Relaxed structures from a DFT study of Ca on Al's site next to Ca on Al's site in AlN (P63mc)

They can include metastable forms, forms that only their symmetry keeps from distorting, and reference structures, such as a clean host or a free molecule. Many lattices were held, and may come from another functional. Learned potentials proposed many of the starting structures, and made any amorphous part.

A supercell with the defect (78 Al, 2 Ca and 80 N atoms, net moment 2 μB), relaxed in HSE06:
160
Lattice="-12.4285 0 0 6.2142 -5.3817 9.9579 -1.5536 13.4542 0" pbc="T T T"
Al -12.429 1.802 0.031
Al -9.323 1.796 0.011
Al -6.225 1.802 0.038
Al -10.864 4.479 -0.001
Al -7.764 4.48 -0.001
Al -4.668 4.501 0.025
Al -1.539 4.486 0.014
Al -9.311 7.168 0.003
Al -6.214 7.176 0
Al -7.759 9.868 0.005
Al -6.205 12.542 0.03
Al -3.109 12.562 0.033
Al -3.12 1.807 0.059
Al -10.859 9.873 0.05
N -10.898 -0.875 1.874
N -7.74 -0.874 1.874
N -4.648 -0.897 1.917
N -1.554 -0.919 1.937
N -9.312 1.793 1.91
N -6.21 1.801 1.92
N -3.134 1.813 1.948
N 0.017 1.817 1.929
N -10.865 4.477 1.898
N -7.757 4.468 1.892
N -4.662 4.495 1.915
N -1.554 4.479 1.909
N -0.007 7.132 1.859
N -9.308 7.152 1.893
N -6.207 7.172 1.89
N -3.104 7.174 1.896
N -7.745 9.876 1.891
N -4.658 9.868 1.884
N -1.583 9.879 1.86
N -10.874 9.861 2.02
Al -0.068 8.924 2.329
Al -10.876 0.915 2.5
Al -7.758 0.909 2.51
Al -4.665 0.897 2.514
Al -1.554 0.904 2.451
Al -9.311 3.587 2.495
Al -6.206 3.589 2.508
Al -3.113 3.595 2.509
Al 0.006 3.596 2.5
Al -10.871 6.267 2.466
Al -7.744 6.255 2.482
Al -4.66 6.282 2.499
Al -1.564 6.262 2.481
Al -9.239 8.925 2.516
Al -6.195 8.963 2.477
Al -3.122 8.969 2.468
Al -7.762 11.67 2.487
Al -4.658 11.652 2.505
Al -1.549 11.665 2.484
Al -10.871 11.758 2.464
N -0.388 8.745 4.241
N -9.318 -1.492 4.298
N -6.208 -1.768 4.37
N -3.099 -1.796 4.403
N 0.022 -1.793 4.396
N -4.652 0.897 4.407
N -1.553 0.904 4.378
N -7.732 0.956 4.407
N 1.53 0.967 4.393
N -9.311 3.599 4.397
N -6.185 3.582 4.401
N -3.112 3.586 4.405
N -0.01 3.611 4.397
N -7.702 6.207 4.362
N -1.59 6.241 4.387
N -4.65 6.272 4.397
N 1.539 6.274 4.36
N -9.081 8.831 4.385
N -6.139 8.95 4.355
N -3.136 8.955 4.37
Ca 1.448 9.846 4.717
Al -4.653 -0.892 4.988
Al -1.552 -0.877 4.971
Al -7.748 -0.841 4.972
Al 1.553 -0.81 4.972
Al -9.315 1.804 4.978
Al -6.184 1.808 5
Al -3.102 1.792 4.978
Al -0.019 1.82 4.973
Al -7.737 4.453 4.996
Al -4.654 4.487 4.995
Al -1.57 4.459 4.992
Al 1.559 4.474 4.983
Al -0.033 7.042 5.004
Al -9.255 7.07 4.95
Al -6.205 7.171 4.974
Al -3.12 7.169 4.987
Al -7.66 9.88 4.952
Al -4.663 9.872 4.991
Al -1.681 9.904 5.007
N -5.97 -3.445 6.789
N -9.319 6.893 6.785
N -3.056 -3.583 6.88
N -0.044 -3.579 6.879
N -7.758 -0.896 6.888
N -1.546 -0.89 6.874
N -4.617 -0.847 6.882
N 1.519 -0.836 6.875
N -6.19 1.793 6.905
N -3.091 1.814 6.885
N -0.02 1.801 6.877
N 3.112 1.788 6.88
N -7.727 4.426 6.898
N 1.527 4.43 6.878
N -4.651 4.487 6.899
N -1.559 4.487 6.89
N -6.207 7.177 6.884
N -3.101 7.174 6.891
N 0.006 7.172 6.887
N 2.709 -3.366 6.959
Ca 3.048 9.011 7.337
Al -6.154 -1.757 7.463
Al -3.096 -1.79 7.464
Al 0 -1.774 7.478
Al 3.069 -1.64 7.535
Al -7.755 0.907 7.465
Al -4.631 0.913 7.474
Al -1.554 0.897 7.468
Al 1.537 0.942 7.47
Al -6.186 3.576 7.498
Al -3.106 3.593 7.488
Al -0.017 3.574 7.474
Al 3.112 3.581 7.457
Al -7.757 6.23 7.455
Al 1.565 6.211 7.471
Al -4.663 6.276 7.484
Al -1.56 6.264 7.484
Al -6.172 8.992 7.464
Al -3.125 8.962 7.493
Al -0.143 8.928 7.565
N -4.655 -4.474 9.368
N -1.55 -4.479 9.377
N 1.53 -4.5 9.425
N -6.206 -1.784 9.371
N -3.098 -1.797 9.366
N 0.01 -1.795 9.373
N 3.106 -1.766 9.41
N -4.644 0.895 9.37
N -1.548 0.892 9.367
N 1.552 0.905 9.368
N 4.658 0.896 9.362
N -6.198 3.59 9.416
N -3.108 3.592 9.396
N -0.004 3.585 9.37
N 3.103 3.584 9.357
N -7.772 6.284 9.358
N -4.657 6.276 9.396
N -1.546 6.279 9.371
N 1.553 6.275 9.371
N 4.645 -4.472 9.585
Al -6.208 1.769 9.928
Al 4.644 4.498 9.925
Al -6.228 7.19 9.942
Al 3.108 1.794 9.952
Al 1.554 4.483 9.95
Al -3.095 7.185 9.956
